{"formula": "Cu3Pt2Ag4", "sg": "Fmm2", "xc": "BEEF-vdW", "remark": "doubtful: it includes the strain energy of another functional's geometry", "energy of mixing from Pt5Ag4 and Cu5Ag4 in the I4/mmm structure [meV/atom]": -43.61}
{"formula": "CdCu2GeS3Te", "sg": "Cm", "xc": "PBEsol", "formation energy [eV per atom]": -0.34}
{"formula": "Ni8Cu", "sg": "I4/mmm", "case": "neutral Cu-on-Ni antisite (next to 1 Cu and 11 Ni), 27-atom cell", "xc": "r²SCAN", "density of states within about 0.4 eV of the Fermi level [states/eV per atom]": 1.135, "spin polarisation near the Fermi level [%]": -73.56, "net spin moment of the cell [μB]": 16.36, "largest spin moment on one atom [μB]": 0.768}
{"formula": "SnZn4Sc3Si", "sg": "P-6", "xc": "LDA", "remark": "doubtful: it includes the strain energy of another functional's geometry", "energy of mixing from Sc3Zn4Si2 and Sc3Zn4Sn2 in the P-62m structure [meV/atom]": 4.416}
{"formula": "HP2-SiS2", "xc": "HSE06", "theoretical widest gap near the Fermi level [eV]": 3.720, "theoretical gap between filled and empty levels [eV]": 3.720}
{"formula": "MgIrRhAl", "sg": "F-43m", "case": "neutral Ir-on-Mg antisite, 32-atom cell, from the pure elements", "xc": "r2SCAN-L", "remark": "doubtful: it includes the strain energy of another functional's geometry", "formation energy [eV]": 2.09}
{"formula": "YLa6S8", "sg": "I4/mmm", "case": "neutral V_S center (5-fold site), 30 atoms per supercell, pure elements as reference", "xc": "PET-OMat-S (machine-learned potential)", "formation energy [eV]": 4.70}
{"formula": "Hf2Sb", "sg": "I4/mmm", "case": "(001) surface, 18.9 Å film", "xc": "PET-OMat-S (machine-learned potential)", "surface energy [J/m²]": 1.94}
{"formula": "GaAlRu", "sg": "Fdd2", "xc": "TM", "formation energy [eV per atom]": -0.63}
{"formula": "K2MnHgCl6", "sg": "P-1", "case": "(110) surface, 3.6 Å film", "xc": "HSE06", "remark": "not the ground state", "electron affinity [eV]": 3.06}
{"formula": "Mn3Cs2Se4", "sg": "Ibam", "xc": "LDA", "remark": "not the ground state", "largest spin moment on one atom [μB]": 4.744}
{"formula": "Pd4Rh(10-11) surface", "sg": "R-3m", "case": "d_slab = 4.7 Å", "xc": "GAM", "work function [eV]": 4.89}
{"formula": "NiPdFe2(100) surface", "sg": "I4/mmm", "case": "d_slab = 7.2 Å", "xc": "HSEsol", "remark": "doubtful: the cells may be in different spin or electronic states, so their differences needn't come from the stated change", "density of states within about 0.2 eV of the Fermi level [states/eV per atom]": 0.333, "spin polarisation near the Fermi level [%]": -39.28}
{"formula": "VMo3S6Se2", "sg": "Cm", "case": "neutral Vac_S center (site 6 of 6), 24-atom simulation cell", "xc": "r²SCAN", "density of states within about 0.4 eV of the Fermi level [states/eV per atom]": 0.248, "spin polarisation near the Fermi level [%]": -0.31, "net spin moment of the cell [μB]": 1.024, "largest spin moment on one atom [μB]": 0.716}
{"formula": "SnAgMg", "sg": "I4/mmm", "xc": "LDA", "remark": "doubtful: it includes the strain energy of another functional's geometry", "formation energy [eV per atom]": -0.14}
{"formula": "Sr3CaZn2", "sg": "P4mm", "case": "(110) surface, 5.4 Å film", "xc": "LDA", "density of states within about 0.2 eV of the Fermi level [states/eV per atom]": 0.883}